Calculations on the (10$\bar{1}$0) surface of BaPd$_{5}$ (space group #191) (a half-occupied layer of BaPd termination above Pd) with r2SCAN yield a surface energy γ of 1.3 J m-2.

Calculations on the (110) surface of PdPt$_{3}$V$_{2}$ (space group #25) (PdPt3V2 termination above PdPt3V2) with r2SCAN yield a surface energy γ of 2.0 J m-2.

With r2SCAN, we obtain for the (01$\bar{1}$2) surface of HfMgO$_{3}$ (space group #148) (2 O termination above MgHf) a surface energy γ of 1.5 J m-2.

Calculations on the (100) surface of La$_{5}$OSi$_{3}$ (space group #140) (2 La termination above Si) with r2SCAN yield a surface energy γ of 0.8 J m-2.

With r2SCAN, we obtain for the (10-11) surface of TiS (space group P63/mmc) (ending in half a plane of Ti over S) a surface energy γ of 1.3 J m-2.

With r2SCAN, we obtain for the (110) surface of β-MgMoO$_{4}$ (O termination above O and Mg) a surface energy γ of 0.3 J m-2.

Calculations on the (11$\bar{1}$) surface of AsPd$_{5}$ (space group #12) (a half-occupied layer of Pd termination above Pd) with r2SCAN yield a surface energy γ of 1.4 J m-2.

Calculations on the (100) surface of Ag$_{3}$PS$_{4}$ (space group #31) (AgS termination above AgPS$_{2}$) with r2SCAN yield a surface energy γ of 0.3 J m-2.

With r2SCAN+rVV10, we obtain for the (10$\bar{1}$) surface of ordered Sr$_{3}$BiAs$_{0.5}$P$_{0.5}$ (space group #14) (2 Sr termination above Sr) a surface energy γ of 0.7 J m-2.

With r2SCAN, we obtain for the (001) surface of ordered Sn$_{0.25}$Ge$_{0.5}$Si$_{0.25}$ (space group #122) (a half-occupied layer of Ge termination above SnSi) a surface energy γ of 1.1 J m-2.

Calculations on the (0001) surface of SrInSn (space group P63/mmc) (ending in half a plane of Sr over Sn) with r2SCAN yield a surface energy γ of 0.7 J m-2.

With r2SCAN, we obtain for the (010) surface of CaAgF3 (space group Pnma) (ending in half a plane of AgF over F) a surface energy γ of 0.6 J m-2.